* 4H-SiC, bismuth substituting for carbon (Bi_C), 4H polytype, hexagonal (h) C site, charge +1: PBEsol (partly with r2SCAN force constants) + T-matrix (remark: not checked against measurements; the defect's scattering is probably a little low; a charged defect's resonance can depend on the cell's size; from a small supercell, whose images affect the defect strongly) f_res,min from the phonon scattering phase shifts, sharp or broad resonance 2.9 THz